- C54 TiSi2 (Fddd), interstitial H, in the lowest form on its migration path: RPBE (remark: a rival form or path lies close; not checked against measurements) trace of the relaxation volume tensor 2.4 Å3
- polar orthorhombic (Pca21) HfO2 with Ce on 6.25% of the cation sites, clamped to the polar phase's (111) plane at 0% biaxial strain, in its own lowest orientation, one quasi-random Hf30Ce2O64 cell: r2SCAN (remark: not checked against measurements) energy difference from the polar Pca2_1 film, E − E_film(Pca2_1) 0.0 meV per formula unit
- Dy-substituted wurtzite GaN (8.33% cation-site substitution), cell and ions relaxed to zero stress, single Ga₄₄Dy₄N₄₈ SQS cell: r2SCAN (remark: not checked against measurements) c-axis longitudinal acoustic velocity with piezoelectric stiffening 7.31 km s⁻¹
- SiO₂(101) surface (α-cristobalite) bearing 4.9 OH/nm² as single silanols, reaction O-HfCl3* + H2 → O-HfHCl2* + HCl (co-reactant's ligand exchange; following O-H* + HfCl4 → O-HfCl3* + HCl; the grafted Hf is bonded to one O and one OH of the surface), lateral cell area of 1.63 nm²: r²SCAN+rVV10 ΔE_ZPE of the intrinsic activation barrier (adsorbed state → TS) 0.07 eV, zero-point energy correction to the transition-state energy relative to the separated reactants 0.10 eV, change in zero-point energy on adsorption, before reaction 0.03 eV, zero-point energy correction to the reaction energy from the separated reactants to the separated products 0.06 eV